Computed values

CCSD(T)//ωB97X-D3(BJ) predicts that the dissociation of MoHCl4 into MoHCl3 and Cl in the gas phase (remark: not checked against measurements) has a bond dissociation energy at 0 K of 2.28 eV.

r²SCAN predicts that a Ga atom (bonded to 4 O; 3.27 Å from the defect) at an O vacancy (charge 0; the missing O was bonded to 1 In, 1 Ga and 1 Zn; nearest metals Zn at 1.7 Å, In at 1.7 Å, Ga at 2.8 Å, In at 3.1 Å and Ga at 3.3 Å) in reduced-density amorphous InGaZnO4 (ρ = 5.24 g cm⁻³) (remark: such values missed their lab check; a learned potential made the glass) has a C_Q (e²qQ/h) of ⁷¹Ga of 18.8 MHz and an asymmetry parameter η of the electric field gradient tensor of 0.85.